DFT results

According to HSE06, copper indium diselenide (CuInSe$_2$) in I$\bar{4}$2m, no. 121 has a unit-cell edge length a of 5.826 Å, a c-axis length of 12.93 Å, a calculated density of 5.090 g cm⁻³, an average nearest-neighbour interatomic distance of 2.365 Å and an average bond length from In to its 4 closest atoms of 2.629 Å. In the lab, CuInSe2 (chalcopyrite, I-42d) shows a density of 5.77 g/cm³.
At the HSE06 level, Ba2MgP2 in Cmc21 shows a unit-cell edge length a of 4.470 Å, a unit-cell edge length b of 16.94 Å, a c-axis length of 8.036 Å, a calculated density of 3.940 g cm⁻³, an average nearest-neighbour interatomic distance of 2.851 Å and a shortest interatomic distance d$_{min}$ of 2.628 Å.
At the r²SCAN level, thallium tetracyanoborate (TlBC$_4$N$_4$) in C2/c, no. 15 shows a unit-cell edge length a of 9.943 Å, a unit-cell edge length b of 14.38 Å and a c-axis length of 7.031 Å.
According to r²SCAN, GaAlPAs in P3m1, no. 156 has a unit-cell edge length a of 3.925 Å and a c-axis length of 6.465 Å.
At the r²SCAN level, Ti2TaB6 in P-31m shows a unit-cell edge length a of 5.281 Å and a c-axis length of 3.247 Å.
At the r2SCAN+D3(BJ) level, substitutional Sb on the Se site (site 2 of 2) in 4Hb-tantalum diselenide in P6$_3$/mmc, no. 194 (1 of 32 replaced) shows a unit-cell edge length a of 3.468 Å, a c-axis length of 25.29 Å and a relative change in volume per atom of 0.383 %.
According to r²SCAN, substitutional C on the N site (6-fold site) in magnesium boron nitride (Mg$_3$BN$_3$) in P4/mmm, no. 123 (1 of 24 replaced) has a unit-cell edge length a of 3.088 Å, a c-axis length of 7.886 Å, an average distance from the impurity site to the 6 nearest atoms of 2.179 Å and a relative change in volume per atom of 0.795 %.
At the r2SCAN+D3(BJ) level, substitutional S on the Br site in NbOCl$_2$Br in C2, no. 5 (1 of 6 replaced) shows a unit-cell edge length a of 12.70 Å, a unit-cell edge length b of 3.890 Å, a c-axis length of 10.99 Å, an average distance from the dopant site to its nearest neighbor of 2.334 Å and a relative change in volume per atom of -0.285 %.
According to r²SCAN, substitutional Sr on the Mg site (4-fold site) in Mg$_3$Nb$_6$O$_{11}$ in P$\bar{3}$m1, no. 164 (1 of 6 replaced) has a unit-cell edge length a of 6.108 Å, a c-axis length of 7.560 Å, an average distance from the impurity site to the 4 nearest atoms of 2.251 Å and a relative change in volume per atom of 3.224 %.
At the r²SCAN level, CoAgAl$_2$ in I$\bar{4}$m2, no. 119 shows a unit-cell edge length a of 3.664 Å, a c-axis length of 8.162 Å, a calculated density of 6.690 g cm⁻³, an average nearest-neighbour interatomic distance of 2.591 Å and a shortest interatomic distance d$_{min}$ of 2.591 Å.
According to r²SCAN, Ge substituting for Sb (next to 3 Ga and 1 In) in InGa3PSb3 in P1 (1 in 12) has a unit-cell edge length a of 4.236 Å, a unit-cell edge length b of 7.394 Å, a c-axis length of 7.458 Å, an average distance from the impurity site to the 4 nearest atoms of 2.471 Å and a relative change in volume per atom of -1.678 %.
At the PBEsol level, substitutional Cd on the Ag site (next to 6 Ag and 6 Cu) in NiAg$_2$Cu$_5$ in R3m, no. 160 (x_Cd = 12.5%) shows a unit-cell edge length a of 2.648 Å, a c-axis length of 50.41 Å, an average distance from the impurity site to the 12 nearest atoms of 2.694 Å and a relative change in volume per atom of 0.621 %.
According to HSE06, substitutional S on the O site (next to 2 Sn) in K2NiF4-type barium orthostannate (1 of 20 replaced) has a unit-cell edge length a of 4.245 Å, a c-axis length of 13.23 Å, an average distance from the impurity site to the 2 nearest atoms of 2.409 Å and a relative change in volume per atom of 4.274 %.
According to r²SCAN, TaW$_3$Mo$_2$ in P4/mmm, no. 123 has a unit-cell edge length a of 3.178 Å and a c-axis length of 9.562 Å.
At the r²SCAN level, substitutional Mn on the Mg site in MgTi in P4/nmm, no. 129 (1 of 18 replaced) shows a unit-cell edge length a of 2.876 Å, a c-axis length of 9.330 Å, an average distance from the impurity site to the 12 nearest atoms of 3.048 Å and a relative change in volume per atom of -0.836 %.
At the r²SCAN level, substitutional La on the Lu site in pyrochlore lutetium stannate (1 of 8 replaced) shows a unit-cell edge length a of 10.36 Å, an average distance from the impurity site to the 8 nearest atoms of 2.511 Å and a relative change in volume per atom of 1.612 %.